r2SCAN run on SbTl₂ (space group P-62m) finished: resistivity at 300 K of a square wire 8 nm wide in r2SCAN = 152.1 μΩ cm
r2SCAN run on HfRu₂Ti (space group P4/mmm) finished: resistivity at 300 K of a square wire 8 nm wide in r2SCAN = 30.3 μΩ cm
r2SCAN run on ZrNiPd2 (space group P4/mmm) finished: resistivity at 300 K of a square wire 8 nm wide in r2SCAN = 32.3 μΩ cm
r2SCAN run on Y2AlSi2 (space group Immm) finished: resistivity at 300 K of a square wire 8 nm wide in r2SCAN = 26.7 μΩ cm
r2SCAN run on LiBaAuSbAs (space group P4/nmm) finished: resistivity at 300 K of a square wire 8 nm wide in r2SCAN = 52.7 μΩ cm
r2SCAN run on Al₄NiSc (space group Cmcm) finished: resistivity at 300 K of a square wire 8 nm wide in r2SCAN = 21.9 μΩ cm
r2SCAN run on Al₃CuY (space group I4mm) finished: resistivity at 300 K of a square wire 8 nm wide in r2SCAN = 34.7 μΩ cm
r2SCAN run on B2 CuSc finished: resistivity at 300 K of a square wire 8 nm wide in r2SCAN = 30.2 μΩ cm
r2SCAN run on antiperovskite InNSc₃ finished: resistivity at 300 K of a square wire 8 nm wide in r2SCAN = 49.3 μΩ cm
r2SCAN run on IrSn₂ (space group Fm-3m) finished: resistivity at 300 K of a square wire 8 nm wide in r2SCAN = 28.0 μΩ cm
r2SCAN run on Ga₃Zr (space group I4/mmm) finished: resistivity at 300 K of a square wire 8 nm wide in r2SCAN = 30.7 μΩ cm
r2SCAN run on L21 Cu₂InTi finished: resistivity at 300 K of a square wire 8 nm wide in r2SCAN = 29.2 μΩ cm
r2SCAN run on P₂ThY (space group I4₁/amd) finished: resistivity at 300 K of a square wire 8 nm wide in r2SCAN = 26.7 μΩ cm
r2SCAN run on CoSnTh (space group P-62m) finished: resistivity at 300 K of a square wire 8 nm wide in r2SCAN = 56.7 μΩ cm
r2SCAN run on NSiZr₂ (space group P6₃/mmc) finished: resistivity at 300 K of a square wire 8 nm wide in r2SCAN = 32.9 μΩ cm
r2SCAN run on Lu₂PS (space group I4₁/amd) finished: resistivity at 300 K of a square wire 8 nm wide in r2SCAN = 25.8 μΩ cm
r2SCAN run on B1 yttrium monophosphide finished: resistivity at 300 K of a square wire 8 nm wide in r2SCAN = 132.0 μΩ cm
r2SCAN run on AcPd₃ (space group R-3m) finished: resistivity at 300 K of a square wire 8 nm wide in r2SCAN = 66.0 μΩ cm
r2SCAN run on CInZr₂ MAX phase (space group P6₃/mmc) finished: resistivity at 300 K of a square wire 8 nm wide in r2SCAN = 22.0 μΩ cm
r2SCAN run on Ba₂Cd (space group I4/mmm) finished: resistivity at 300 K of a square wire 8 nm wide in r2SCAN = 50.2 μΩ cm
r2SCAN run on H₃PdYb (space group Pm-3m) finished: resistivity at 300 K of a square wire 8 nm wide in r2SCAN = 13.4 μΩ cm
r2SCAN run on calcium subnitride (Ca₂N) (space group R-3m) finished: resistivity at 300 K of a square wire 8 nm wide in r2SCAN = 26.2 μΩ cm, product of density and phonon-limited resistivity at 300 K = 21.4 μΩ cm g/cm³
r2SCAN run on Ba2N (space group R-3m) finished: resistivity at 300 K of a square wire 8 nm wide in r2SCAN = 74.2 μΩ cm
r2SCAN run on HPdSr (space group P4/mmm) finished: resistivity at 300 K of a square wire 8 nm wide in r2SCAN = 11.4 μΩ cm
r2SCAN run on BeNi₂Zn₂ (space group I4/mmm) finished: resistivity at 300 K of a square wire 8 nm wide in r2SCAN = 15.6 μΩ cm
r2SCAN run on LaCoNiAl5 (space group Imm2) finished: resistivity at 300 K of a square wire 8 nm wide in r2SCAN = 28.1 μΩ cm
r2SCAN run on C15 Al₂Sc (space group Fd-3m) finished: resistivity at 300 K of a square wire 8 nm wide in r2SCAN = 32.1 μΩ cm
r2SCAN run on LaNaPd₄ (space group F-43m) finished: resistivity at 300 K of a square wire 8 nm wide in r2SCAN = 90.2 μΩ cm
r2SCAN run on Pd3In (space group Pmmn) finished: resistivity at 300 K of a square wire 8 nm wide in r2SCAN = 20.1 μΩ cm
r2SCAN run on BaNNa₃Sr (space group R3m) finished: resistivity at 300 K of a square wire 8 nm wide in r2SCAN = 19.7 μΩ cm
r2SCAN run on CdInRh₂ (space group Fm-3m) finished: resistivity at 300 K of a square wire 8 nm wide in r2SCAN = 24.5 μΩ cm
r2SCAN run on Li₂PPt (space group R-3m) finished: resistivity at 300 K of a square wire 8 nm wide in r2SCAN = 19.9 μΩ cm